First-principles data

rev-vdW-DF2//r2SCAN+rVV10 run on (0001) facet of LaF3, reaction La(NMe2)* + F* + HNMe2(g) → La(NMe2)2* + HF(g) at a top La atom (originally bonded to 9 F), 1.33 nm² cell (remark: not checked against measurements; a state may be metastable) finished: reaction energy of the ligand's uptake = 1.71 eV
r2SCAN+rVV10 run on GaN(0001) with adsorbed H, reaction InCH3(g) + H* → InH(CH3)* (insertion in a surface bond) at a surface Ga atom, H on three top atoms in four, 1.05 nm² cell (remark: other bonds change too) finished: change in zero-point energy from the separated reactants to the product = 0.07 eV
LAK on r2SCAN geometries run on amorphous-phase In2O3, O atom (bonded to 4 In at 2.16 to 2.28 Å), defect-free, quenched sample 2 (remark: such values missed their lab check; a learned potential made the glass) finished: nuclear quadrupole coupling constant C_Q of ¹⁷O = -2.70 MHz
transition-state theory on optB88-vdW//r2SCAN+rVV10 run on model SiOCH: methylated a-SiO2, 2.8 Si-CH3 nm⁻², 1.4 OH nm⁻², reaction Ru(chd)(CO)3 → Ru(chd)(CO)2* + CO (Ru(chd)(CO)3 = tricarbonyl(1,3-cyclohexadiene)ruthenium), 1.45 nm² cell, gas at 10 Pa (remark: r2SCAN+rVV10 missed its lab check on sticking probabilities; one patch of a glass that a learned potential made; the slab may have a lower form; with estimated vibrations) finished: log10 of the net rate per site in s⁻¹ at 150 °C, ignoring competing reactions = -10.1, log10 of the net rate per site in s⁻¹ at 250 °C, ignoring competing reactions = -8.5, log10 of the net rate per site in s⁻¹ at 350 °C, ignoring competing reactions = -7.3, log10 of the net rate per site in s⁻¹ at 450 °C, ignoring competing reactions = -6.5